formula & system & method & remark & shortest F(adsorbate)–Zr(surface) bond length [Å] & maximum F–Zr bond distance to the substrate [Å] & height relative to the topmost heavy atom of the surface before adsorption [Å] \\
\hline
bare ($\bar{1}$11) surface of monoclinic ZrO$_2$ & F atom (bonded to 2 Zr of the surface) of the adsorbed product of the step WF5* → WF4* + F* (earlier: WF6 dissociates at its bond to F), at a coverage of 0.75/nm² & r2SCAN+rVV10 & the product may have lower forms & 2.12 & 2.16 & 0.0 \\